Within LDA, a (001) thin film of MnSe (manganese selenide) (about 10 Å thick) is found to have a calculated band gap of 0.0 eV. Within PW91, triclinic Hf2SiGeO8 in P-1 is found to have a calculated band gap of 2.7 eV.